| formula | symmetry | theory | G [GPa] | Young's modulus E [GPa] |
|---|---|---|---|---|
| CoFeVSi | F-43m | DFT (r2SCAN) | 113 | 293 |
| GaSiO3 | P21 | DFT (r2SCAN) | 18 | 43 |
| Mn<sub>2</sub>MoB<sub>4</sub> | Immm | DFT (r2SCAN) | 205 | 488 |
| Dy2FeSi2 | C2/m | DFT (r2SCAN) | 67 | 163 |